Calculated properties

Formula; Space group; Case; Functional; Remark; Result
YInCu2Te4; P2/m; -; DFT-HSE06; -; "calculated E_g^dir 0.585 eV; median photon energy hν for optical transitions 3.635 eV"
Cd2Sn2PSb3; C2; -; DFT-r2SCAN; -; "lattice constant a 14.05 Å; b-axis length 6.436 Å; lattice constant c 6.375 Å; density 5.511 g/cm3; average nearest-neighbor distance 2.665 Å; β (conventional cell) 116.2 deg"
CuIn4; I4_1/a; -; DFT-PBEsol; -; "density 7.793 g/cm3; average nearest-neighbor distance 2.722 Å; lattice constant a 6.013 Å; lattice constant c 12.32 Å; average distance from the Cu site to its 8 nearest neighbors 2.731 Å"
Cd4Mn6TeS3Se6; Pm; ferromagnetic order; DFT-HSE06; -; total magnetic moment per atom 1.5 μB per atom
Ir3TiAl4; P2/m; -; RPA@r2SCAN; -; enthalpy of formation -0.8 eV/atom
TaMo3Se6Te2; Cm; uniaxial [100] strain of +1%; r2SCAN+D3(BJ); -; "lattice constant a 27.38 Å; b-axis length 3.394 Å; lattice constant c 5.882 Å; density 7.449 g/cm3; average nearest-neighbor distance 2.571 Å; minimum first-shell coordination distance d_min of Mo 2.531 Å"
ScBr2I; C2/m; -; DFT (LDA); -; calculated E_g^dir 2.540 eV
Pd4Te3SeCl8; Cm; -; r2SCAN+D3(BJ); -; first-shell ⟨d⟩ at the Cl site 2.661 Å
Zr4Ta4SiGe3; Pm; -; DFT-r2SCAN; -; average distance from the Ta site to its 6 nearest neighbors 2.716 Å
AgCu2SbTe4; I-42m; -; SevenNet-l3i5 (machine-learned potential); -; "G_Hill 10.93 GPa; Hill Young's modulus E_H 30.24 GPa; C11 50.36 GPa; C12 38.20 GPa; C13 38.88 GPa; C33 56.77 GPa"
Hf2TiSe6; C2/m; -1% uniaxial strain along [010]; HSE06+D3; -; "first-shell Se bond distance (max.) 2.671 Å; ⟨ε_⊥⟩ 0.133 %"
TiMo3; R-3m; +1.5% biaxial strain parallel to (11-20); DFT-PBEsol; -; average volume per atom 15 Å³/atom
Cs2Sc2Bi2S; I4/mmm; -; DFT-HSE06; doubtful: it includes the strain energy of another functional's geometry; enthalpy of formation -1.1 eV/atom
Ge2Sn3ZnO6; P4mm; -; r2SCAN+rVV10; -; m_e* 0.39 m0
ScPtCu2; P4/mmm; -; DFT-HSE06; -; "electronic density of states near the Fermi level (within about 0.2 eV) 0.458 states/eV per atom; ⟨v_F⟩ 6.051 10⁵ m/s"
Ga2AlP3; Cm; -; WC; -; calculated E_gap 1.4 eV
CdMgS2; I-42d; -; DFT-PBEsol; -; average volume per atom 24 Å³/atom
ZrMo3S8; Imm2; +1% biaxial strain parallel to (010); r2SCAN+D3(BJ); -; "ΔE vs. the undeformed cell 2.785 meV/atom; mean in-plane stress σ_∥ (positive = tensile) 2.461 GPa"
FrKMnF5; Pmmm; -; DFT-r2SCAN; -; bulk modulus B 25 GPa
V15Fe; Cmmm; P = 16 GPa; PET-MAD-S 1.6 (machine-learned potential); -; average volume per atom 12 Å³/atom
La2TiN2Te2; I4/mmm; -; PET-OMAD-S (machine-learned potential); -; "C11 154.7 GPa; C12 78.56 GPa; C13 11.01 GPa; C33 2.22 GPa; C44 -6.20 GPa"
Ba2Ag4Sn3Pb; P-4m2; -; LAK; -; electronic density of states near the Fermi level (within about 0.2 eV) 0.470 states/eV per atom
Li2SnGeS4; Cm; under biaxial strain of -1.5% in the (100) plane, other dimensions fixed; DFT-PBEsol; -; "hole effective mass (harmonic mean over directions) 0.720 m0; ΔE vs. the undeformed cell 3.521 meV/atom; mean in-plane stress σ_∥ (positive = tensile) -1.730 GPa"
Ca2CdO3; Immm; at the lattice parameters of Ca2MgO3; M08-SO; -; calculated E_g^dir 7.259 eV